Calculated properties

h-BN, Si_B–V_B center, at the measured lattice, charge -1, spin 1/2, about C1 symmetry, nucleus: B with 3 N at 1.40 to 1.47 Å, 1.4 Å from the atom with the most spin | HSE06 | ¹¹B nuclear quadrupole coupling eQV_zz/h 3.55 MHz | asymmetry parameter η 0.32 | atomic spin population (Voronoi partitioning) -0.003 electrons | integrated s spin density inside the atomic PAW sphere -0.002 electrons | site-projected net spin of p character (PAW sphere) -0.008 electrons